Calculated properties

GGA-PBE predicts that orthorhombic ZrTiSi₂(100) (Pmn2₁) (d_slab = 7.5 Å) has a density of states within about 0.2 eV of the Fermi level of 0.602 states/eV per atom.

GGA-PBE gives InGaAsSb (R3m) a density of states within about 0.2 eV of the Fermi level of 0.103 states/eV per atom.